According to ωB97X-D3(BJ), the reactant complex of the gas-phase silylation CuI + Si2Cl6 → Cu(SiCl3) + SiCl3I (singlet) has a d(Si–I) for the bond formed by the reaction of 5.44 Å and a bond order (Mayer) of the Si–I bond formed on going from reactants to products of 0.00.